{"compound": "rock-salt zirconium(III) nitride", "space_group": "No. 225", "system": "neutral interstitial N, 32-atom cell", "method": "r²SCAN", "near-Fermi-level density of states (DOS, window half-width ≈ 0.4 eV) [states/eV per atom]": 0.317}